{"formula": "Li₃PTe₂Se₂", "sg": "Pc, no. 7", "xc": "r²SCAN", "average ε_∞": 5.349, "n_∞ (orientational average)": 2.313}